First-principles data

- W(NtBu)2(NMe2)2 adsorbed on amorphous InGaZnO4 with 6.9 OH per nm², coverage 0.43 per nm², intact: r2SCAN+rVV10 (remark: partly dissociated, with a bond stretched by over 18%; one small patch, and a learned potential made the glass; the surface is metastable, as it has a lower form; a bond of the surface opens) shortest adsorbate–surface W–O distance 2.01 Å, shortest adsorbate–surface N–Ga distance 1.94 Å, minimum H-bond length, surface O-H···N (H···acceptor distance) 1.88 Å, largest Δr(W–N) upon adsorption 0.401 Å, largest Δr(C–N) upon adsorption 0.030 Å
- WOCl4 on the 2×1 Si(100) surface, each dimer half OH- and half H-terminated, with the OH ends all on one side of the row, coverage 0.85 per nm², intact: r2SCAN+rVV10 (remark: the gap nearly closes, so it's sensitive to the cell and method) shortest adsorbate–surface W–O distance 2.30 Å, minimum H-bond length, surface O-H···Cl (H···acceptor distance) 2.33 Å, largest Δr(W–Cl) upon adsorption 0.072 Å, largest Δr(W–O) upon adsorption 0.007 Å
- WF6 adsorbed on Ru(0001), with a quarter layer of O in hcp hollows (2×2), coverage 0.99 per nm², intact: vdW-DF2 (remark: partly dissociated, with a bond stretched by over 18%; a bond of the surface opens) shortest adsorbate–surface W–O distance 1.82 Å
- WOCl4 adsorbed on OH-terminated amorphous Al2O3 (7.2 OH nm⁻²), coverage 0.90 per nm², intact: r2SCAN+rVV10 (remark: one small patch, and a learned potential made the glass; the surface is metastable, as it has a lower form; a bond of the surface opens) shortest adsorbate–surface W–O distance 2.22 Å, minimum H-bond length, surface O-H···Cl (H···acceptor distance) 2.42 Å, largest Δr(W–Cl) upon adsorption 0.061 Å, largest Δr(W–O) upon adsorption 0.012 Å